Calculations on SrTh(BO3)2 [R-3, no. 148] with r2SCAN yield a mean Sr Bader volume of 17.3 Å3, a mean Th Bader volume of 18.2 Å3, a mean B Bader volume of 1.7 Å3 and a mean O Bader volume of 16.6 Å3.

With r2SCAN, we obtain for Zr3Pd2In [P4/mmm] a mean Zr Bader volume of 16.0 Å3, a mean Pd Bader volume of 22.2 Å3 and a mean In Bader volume of 26.1 Å3.

Calculations on CaSb2F12 [P-1, no. 2] with r2SCAN+rVV10 yield a mean Ca Bader volume of 11.9 Å3, a mean Sb Bader volume of 8.2 Å3 and a mean F Bader volume of 15.3 Å3.

With r2SCAN, we obtain for TlBa2YF8 [I-4m2, no. 119] a mean Tl Bader volume of 27.6 Å3, a mean Ba Bader volume of 24.3 Å3, a mean Y Bader volume of 12.4 Å3 and a mean F Bader volume of 15.4 Å3.

Calculations on Y2CO [C2/c, no. 15] with r2SCAN yield a mean Y Bader volume of 13.6 Å3, a mean C Bader volume of 19.0 Å3 and a mean O Bader volume of 14.9 Å3.

Calculations on SrIn2SnCl6 [R3, no. 146] with r2SCAN+rVV10 yield a mean Sr Bader volume of 19.4 Å3, a mean In Bader volume of 30.9 Å3, a mean Sn Bader volume of 23.9 Å3 and a mean Cl Bader volume of 31.1 Å3.

Calculations on Fr2PaF6 [P-3m1] with r2SCAN yield a mean Fr Bader volume of 39.1 Å3, a mean Pa Bader volume of 17.9 Å3 and a mean F Bader volume of 17.4 Å3.

With r2SCAN, we obtain for Ca2ZnMoN4 [Pmn21, no. 31] a mean Ca Bader volume of 13.2 Å3, a mean Zn Bader volume of 12.3 Å3, a mean Mo Bader volume of 12.1 Å3 and a mean N Bader volume of 17.3 Å3.